- reaction C2* → 2 C* on Mo/Si-terminated tetragonal MoSi2(110): r2SCAN+rVV10//rev-vdW-DF2 (remark: not checked against measurements) reaction energy (each species adsorbed separately) -0.46 eV
- the reaction HCOOH* → HCOO* + H* on Mo(110) precovered with 7.1 CO per nm², 1.12 nm² cell: r2SCAN+rVV10//rev-vdW-DF2 (remark: not checked against measurements) reaction energy (each species adsorbed separately) -0.89 eV
- reaction CuI* + Al* → AlI* + Cu* on Al/Cu-terminated θ-CuAl2(101): rev-vdW-DF2 (remark: this method puts whole depositions too far uphill) reaction energy (each species adsorbed separately) 0.10 eV
- CH3NCH2* → CH3NCH* + H* over the clean Al-terminated D023-ZrAl3(110) surface: optB88-vdW//rev-vdW-DF2 (remark: not checked against measurements) reaction energy (each species adsorbed separately) -0.17 eV
- β-Ga2O3(010) (clean surface), etch step *GaF + HF(g) → *GaF-F + H (on 1 O), where F is shared with Ga (HF splitting its H-F bond; once the site has reacted with 1 HF), cell area 1.37 nm²: rev-vdW-DF2//r2SCAN+rVV10 (remark: not checked against measurements; a surface atom is also pulled from its site; the surface is metastable, as it has a lower form) reaction energy (from the separated reactants to the product) -1.03 eV
- hydroxylated m-HfO2(-111) slab carrying 2.3 terminal OH and 2.3 bridging OH groups per square nanometre, reaction O-SiH3* + H2O → O-SiH2(OH)* + H2 (co-reactant's ligand exchange; following O-H* + SiH3(NiPr2) → O-SiH3* + HNiPr2; the grafted Si is bonded to two O of the surface), cell area 1.31 nm²: HSE06-D3(BJ)//r2SCAN+rVV10 (remark: not checked against measurements; a state may be no true minimum) reaction energy (from the separated reactants to the adsorbed products, before desorption) -1.70 eV, desorption energy of the gaseous product 0.19 eV
- N2H4* → NH2NH* + H* on Ru(0001) precovered with 5.9 CH3/nm², supercell area of 1.02 nm²: r2SCAN+rVV10//rev-vdW-DF2 (remark: not checked against measurements) reaction energy (each species adsorbed separately) -0.55 eV
- a-SiO2 slab with a surface OH concentration of 4.1 per nm², reaction O-H* + O-SiHMe(OEt)* → (O)2SiHMe* + EtOH (later ligand exchange; following O-H* + SiHMe(OEt)2 → O-SiHMe(OEt)* + EtOH; the grafted Si is bonded to one O of the surface), cell area 1.45 nm²: HSE06-D3(BJ)//r2SCAN+rVV10 with a CCSD(T) cluster correction (remark: not checked against measurements; one patch of a glass that a learned potential made; the reference surface relaxed to a lower form) reaction energy (to the separated products) 0.85 eV, reaction energy (to the adsorbed products, before desorption) 0.43 eV, desorption energy of the gaseous product 0.42 eV